Computed values

Task: estimate the DFT (r2SCAN) result for an ordered alloy with Se on 1 of 16 Ge sites in Ge (Fd-3m, cubic) (neutral Ge15Se cell of symmetry F-43m, in shear on (111) along [11-2], other stresses relaxed).
Answer: relative volume change at 1.4% shear strain -0.1 %, relative volume change at 3.5% shear strain -0.2 %, relative volume change at 7% shear strain -0.4 %, relative volume change at 10.5% shear strain -0.7 %, relative volume change at 14% shear strain -1.1 % and relative volume change at 17.5% shear strain -1.7 %

Task: estimate the DFT (r2SCAN) result for Hf (P6_3/mmc, hexagonal) (in shear on (0001) along [1-100], other stresses relaxed).
Answer: relative volume change at 1.4% shear strain 0.0 %, relative volume change at 3.5% shear strain 0.0 %, relative volume change at 7% shear strain 0.0 %, relative volume change at 10.5% shear strain -0.1 %, relative volume change at 12.2% shear strain -0.2 % and relative volume change at 14% shear strain -0.2 %

Q: What does DFT (r2SCAN) give for TiSi2 (Cmcm, orthorhombic) (C49 structure, axes a < c < b, in shear on (001) along [100], other stresses relaxed) (remark: past the first instability in r2SCAN)?
A: The relative volume change at 17.5% shear strain is 4.0 %, the relative volume change at 21% shear strain is 5.4 %, the relative volume change at 24.5% shear strain is 6.9 % and the relative volume change at 28% shear strain is 8.3 %.

Task: estimate the DFT (r2SCAN) result for WC (P-6m2, hexagonal) (WC-type structure, in uniaxial strain normal to (11-20), lateral lattice held).
Answer: ΔV/V_0 at 1.2% tensile strain 1.2 %, ΔV/V_0 at 3% tensile strain 3.0 %, ΔV/V_0 at 6% tensile strain 6.0 %, ΔV/V_0 at 9% tensile strain 9.0 %, ΔV/V_0 at 12% tensile strain 12.0 % and ΔV/V_0 at 15% tensile strain 15.0 %

Q: What does DFT (r2SCAN) give for Ga2O3 (R-3c, rhombohedral) (corundum-type structure, in tension along [2-1-10], other stresses relaxed) (remark: past the first instability in r2SCAN)?
A: The ΔV/V_0 at 11.6% tensile strain is 5.8 %, the ΔV/V_0 at 12.1% tensile strain is 6.0 %, the ΔV/V_0 at 12.5% tensile strain is 6.3 %, the ΔV/V_0 at 13.1% tensile strain is 6.7 %, the ΔV/V_0 at 13.8% tensile strain is 7.1 % and the ΔV/V_0 at 15% tensile strain is 7.9 %.

Q: What does DFT (r2SCAN) give for an ordered alloy with Sn on 1 of 16 Ru sites in Ru (P6_3/mmc, hexagonal) (neutral Ru15Sn cell of symmetry P-6m2, in tension along [0001], other stresses relaxed) (remark: run without spin, though a magnetic state lies lower at the highest stress)?
A: The ΔV/V_0 at 1% tensile strain is 0.5 %, the ΔV/V_0 at 2.5% tensile strain is 1.3 %, the ΔV/V_0 at 5% tensile strain is 2.7 %, the ΔV/V_0 at 7.5% tensile strain is 4.3 %, the ΔV/V_0 at 8.8% tensile strain is 5.0 % and the ΔV/V_0 at 10% tensile strain is 5.7 %.

Q: What does DFT (r2SCAN) give for AlTi (P4/mmm, tetragonal) (L10 structure, in compression along [100], other stresses relaxed) (remark: run without spin, though a magnetic state lies lower at the highest stress)?
A: The (V − V_0)/V_0 at 12% strain in compression is -2.7 %, the (V − V_0)/V_0 at 14% strain in compression is -2.8 % and the (V − V_0)/V_0 at 16% strain in compression is -2.7 %.

Q: What does DFT (r2SCAN) give for RuO2 (P4_2/mnm, tetragonal) (rutile-type structure, in shear on (010) along [001], other stresses relaxed) (remark: run without spin, though a magnetic state lies lower at the highest stress; past the peak, where the crystal may have given way; past the first instability in r2SCAN)?
A: The relative volume change at 27.6% shear strain is -2.0 %.

Q: What does DFT (r2SCAN) give for an ordered alloy with Sn on 1 of 8 In sites in InP (F-43m, cubic) (neutral In7SnP8 cell of symmetry F-43m, in shear on (111) along [11-2], other stresses relaxed)?
A: The relative volume change at 21% shear strain is -2.8 %, the relative volume change at 24.5% shear strain is -3.5 %, the relative volume change at 28% shear strain is -4.3 %, the relative volume change at 31.5% shear strain is -5.2 %, the relative volume change at 35% shear strain is -6.1 % and the relative volume change at 38.5% shear strain is -7.1 %.

Q: What does DFT (r2SCAN) give for an ordered alloy with C on 1 of 8 Al sites in AlN (P6_3mc, hexagonal) (wurtzite structure, neutral Al7CN8 cell of symmetry Cm, in shear on (10-10) along [-12-10], other stresses relaxed) (remark: the cell distorts with no load, and only one orientation of that was followed)?
A: The relative volume change at 1.4% shear strain is 0.0 %, the relative volume change at 3.5% shear strain is 0.0 %, the relative volume change at 7% shear strain is -0.1 %, the relative volume change at 10.5% shear strain is -0.2 %, the relative volume change at 14% shear strain is -0.5 % and the relative volume change at 17.5% shear strain is -1.0 %.

Q: What does DFT (r2SCAN) give for Zr (P6_3/mmc, hexagonal) (in shear on (10-10) along [-12-10], other stresses relaxed)?
A: The relative volume change at 1.4% shear strain is 0.0 %, the relative volume change at 3.5% shear strain is 0.0 %, the relative volume change at 5.2% shear strain is 0.0 %, the relative volume change at 6.1% shear strain is 0.0 %, the relative volume change at 7% shear strain is 0.0 % and the relative volume change at 7.9% shear strain is 0.0 %.

Q: What does DFT (r2SCAN) give for RuSi (Pm-3m, cubic) (in shear on (001) along [100], other stresses relaxed)?
A: The relative volume change at 1.4% shear strain is 0.0 %, the relative volume change at 3.5% shear strain is 0.1 %, the relative volume change at 7% shear strain is 0.4 % and the relative volume change at 10.5% shear strain is 1.0 %.

Q: What does DFT (r2SCAN) give for ZnS (P6_3mc, hexagonal) (wurtzite structure, in tension along [10-10], other stresses relaxed)?
A: The ΔV/V_0 at 1% tensile strain is 0.4 %, the ΔV/V_0 at 2.5% tensile strain is 1.0 %, the ΔV/V_0 at 5% tensile strain is 2.1 %, the ΔV/V_0 at 7.5% tensile strain is 3.2 %, the ΔV/V_0 at 10% tensile strain is 4.4 % and the ΔV/V_0 at 12.5% tensile strain is 5.7 %.

Q: What does DFT (r2SCAN) give for Pd2Si (P-62m) (Fe2P-type structure, in tension along [10-10], other stresses relaxed) (remark: past the first instability in r2SCAN)?
A: The ΔV/V_0 at 50% tensile strain is 16.6 %, the ΔV/V_0 at 52.5% tensile strain is 18.8 % and the ΔV/V_0 at 55% tensile strain is 21.0 %.

Q: What does DFT (r2SCAN) give for PtAl2 (Fm-3m) (fluorite-type structure, in tension along [210], other stresses relaxed)?
A: The ΔV/V_0 at 1% tensile strain is 0.3 %, the ΔV/V_0 at 2.5% tensile strain is 0.7 %, the ΔV/V_0 at 5% tensile strain is 1.4 % and the ΔV/V_0 at 7.5% tensile strain is 2.2 %.

Task: estimate the DFT (r2SCAN) result for an ordered alloy with Ge on 1 of 8 Ga sites in GaAs (F-43m) (neutral Ga7GeAs8 cell of symmetry F-43m, in shear on (111) along [11-2], other stresses relaxed).
Answer: relative volume change at 1.4% shear strain 0.0 %, relative volume change at 3.5% shear strain -0.1 %, relative volume change at 7% shear strain -0.4 %, relative volume change at 10.5% shear strain -0.8 %, relative volume change at 14% shear strain -1.2 % and relative volume change at 17.5% shear strain -1.7 %

Task: estimate the DFT (r2SCAN) result for ZnTe (F-43m) (in shear on (111) along [1-10], other stresses relaxed).
Answer: relative volume change at 21% shear strain -1.0 %, relative volume change at 24.5% shear strain -1.5 %, relative volume change at 28% shear strain -2.1 %, relative volume change at 31.5% shear strain -2.7 %, relative volume change at 35% shear strain -3.4 % and relative volume change at 38.5% shear strain -4.2 %